Calculated properties

At the r2SCAN with HSE06 band edges level, a thulium-on-tungsten antisite defect in TmAcWO6 (thulium actinium tungsten oxide) (P312) shows a N_unpaired (excluding 4f, q = 0) of 1, a N_unpaired (excluding 4f, q = -1) of 0.00, a N_unpaired (excluding 4f, q = -2) of 1 and a N_unpaired (excluding 4f, q = -3) of 0.00.